Calculated properties

pre-reactive complex for gas-phase ligand exchange between PtH3F3 and AlH3 to form PtH4F2 and AlH2F, 2S+1 = 3
functional: ωB97X-D3(BJ)
aluminum–fluorine distance for the bond that the reaction forms: 1.75 Å
MBO(Al–F) for the bond formed during the reaction: 0.83